Calculated properties

We ran PBE on Ca₃SrS in Pm3̄m and found that its atomic volume is 37 Å³ per atom. We ran PBE on NiTi₂S₄ in C2/m and found that its mean bond length between the Ti site and its 9 nearest neighbours is 2.691 Å. When a sheet of BiSbTe₃ is calculated with LDA, the EA is 4.6 eV. When GdCo₂SiC in Cmcm is calculated with PBE+U, the E_f is -0.5 eV atom⁻¹. We ran PBEsol on In3PAsSb in Cm (+2.4% biaxial strain in the (100) plane, other dimensions held) and found that its strain-induced change in total energy is 11.41 meV/atom and its average in-plane stress (σxx + σyy)/2 (tensile > 0) is 2.787 GPa. When AlBiO₃ in R3̄ (biaxial ε∥ = -1.2%, (0001) plane) is calculated with PBE+D3(BJ), the atomic volume is 14 Å³ per atom. When normal spinel Mg₂SnO₄ in Fd3̄m is calculated with PBE+D3(BJ) (remark: doubtful: it includes the strain energy of another functional's geometry), the relative energy vs. the Imma polymorph is 18.97 meV/atom. When HfZrTi2Se8 in C222 is calculated with PBE0, the computed VBM–CBM gap is 0.7 eV. We ran PET-OMat-S (machine-learned potential) on Sr₂ZnP₂ in Ibam and found that its atomic volume is 25 Å³ per atom. We ran SevenNet-0 (machine-learned potential) on HfNiSi in F-43m (remark: without LO-TO splitting) and found that its highest Γ-point phonon frequency is 262 cm^-1. When MnVO₄ in Pmn2₁ (shear strain of +4.5% between the [100] and [001] directions) is calculated with HSE06, the maximum site-projected spin moment is 2.688 μB. When ordered Mg₀.₅Zn₀.₅O in R3m (biaxial ε∥ = -2.4%, (0001) plane) is calculated with PBEsol, the static dielectric constant κ is 7.